- uncovered (111) face of platinum, Cl atom (bonded to 3 Pt of the surface) of the adsorbed product of the step AlCl3 → AlCl2* + Cl*, at a coverage of 0.94/nm²: r2SCAN+rVV10 (remark: the program warned about the relaxation's electronic state; the product may have lower forms) shortest bond length Cl-Pt (to the surface) 2.43 Å, longest bond length Cl-Pt (to the surface) 2.48 Å, height above the adsorbate-free surface's top heavy atom 1.7 Å